Computed values

Calculations on SiH₄ on the As-dimer-terminated GaAs(100)-(2×2) surface with one H on each dimer (coverage 0.78 per nm², intact) with r2SCAN+rVV10 yield a nearest nonbonded approach of adsorbate Si to surface As of 3.73 angstrom and a largest Si-H bond length change, adsorbed minus free molecule of 0.006 angstrom.